orthorhombic RuOCl2 (Immm, no. 71) | HSE06 | calculated layer band gap 2.12 eV
monoclinic HgIn2Se3 (C2/m, no. 12) | HSE06 | calculated layer band gap 2.26 eV
monoclinic CdSe6Br2 (C2/m, no. 12) | HSE06 | calculated layer band gap 2.18 eV
CaAgTeBr (R-3m) | r²SCAN+rVV10 | calculated layer band gap 2.35 eV | calculated layer band gap with spin-orbit coupling 2.14 eV
triclinic HgTcBr4 (P-1, no. 2) | HSE06 | calculated layer band gap 1.73 eV
orthorhombic ordered TiI1.5Br0.5 (Pmn21, no. 31) | r²SCAN+U+rVV10 | calculated layer band gap 2.08 eV | calculated layer least direct gap within one spin 2.21 eV | calculated layer band gap with spin-orbit coupling 2.05 eV
monoclinic ordered GeSe0.5S0.5 (P21/m, no. 11) | r²SCAN+rVV10 | calculated layer band gap 1.87 eV | calculated layer least direct gap 1.97 eV
rhombohedral Y2GeI2 (R-3m, no. 166) | r²SCAN+rVV10 | calculated layer band gap 0.42 eV | calculated layer least direct gap 0.81 eV | calculated layer band gap with spin-orbit coupling 0.31 eV
trigonal AcH2Br (P-3m1, no. 164) | HSE06 | calculated layer band gap 3.76 eV
LaBrClF (R3m) | HSE06 | calculated layer band gap 5.64 eV
orthorhombic ordered LuSBr0.5Cl0.5 (Pmm2, no. 25) | HSE06 | calculated layer band gap 3.99 eV
monoclinic ZnSbO2Cl (P21/m, no. 11) | HSE06 | calculated layer band gap 4.69 eV
triclinic Co(AsF6)2 (cobalt(II) hexafluoroarsenate) (P-1, no. 2) | r²SCAN+U+rVV10 | calculated layer band gap 4.12 eV
rhombohedral SrCaBiI (R-3m, no. 166) | HSE06 | calculated layer band gap 2.46 eV
orthorhombic GeSeS (Pmm2, no. 25) | HSE06 | calculated layer band gap 1.48 eV
monoclinic ZnTi2Sn2O7 (C2/c, no. 15) | HSE06 | calculated layer band gap 4.70 eV
monoclinic RbSnH (P21/m, no. 11) | HSE06 | calculated layer band gap 0.99 eV
monoclinic HfSeS (P21/m, no. 11) | HSE06 | calculated layer band gap 1.59 eV
rhombohedral Ga2TaNb2S6 (R32, no. 155) | r²SCAN+rVV10 | calculated layer band gap 0.00 eV
Mg2Ga2Te2S3 (P-3m1) | r²SCAN+rVV10 | calculated layer band gap 2.00 eV | calculated layer least direct gap 2.64 eV | calculated layer band gap with spin-orbit coupling 1.75 eV
monoclinic Er(OH)2Cl (P21/m, no. 11) | HSE06 (remark: 4f levels left out) | calculated layer band gap 5.81 eV
CuAlSe2 (P-4m2) | HSE06 | calculated layer band gap 2.79 eV
triclinic C28H22Cd3O20P4 (P-1, no. 2) | HSE06 | calculated layer band gap 4.58 eV
orthorhombic YSI (Pmmn, no. 59) | r²SCAN+rVV10 | calculated layer band gap 3.20 eV | calculated layer band gap with spin-orbit coupling 3.08 eV